Computed values

r²SCAN gives Mn2IrBe3 (P63/mmc, No. 194) a formation energy of -0.38 eV/atom.